First-principles data

compound, symmetry, system, theory, electron effective mass [m_e]
ordered Sn0.25Si0.75O2, Cmmm, under biaxial strain of -1% in the (001) plane, DFT (PBE), 0.34